First-principles data

| crystal | system | functional | remark | C_Q(¹⁷O) [MHz] |
|---|---|---|---|---|
| non-crystalline In-Ga oxide of metal composition In:Ga = 1:1 | O atom (bonded to 1 In and 2 Ga at 1.83 to 2.14 Å), defect-free, quenched sample 5 | r2SCAN with semicore states | such values missed their lab check; a learned potential made the glass | 5.47 |
| non-crystalline In-Zn oxide of metal composition In:Zn = 1:5 | O atom (bonded to 4 Zn at 1.89 to 1.98 Å), defect-free, quenched sample 3 | r2SCAN with semicore states | such values missed their lab check; a learned potential made the glass | -1.25 |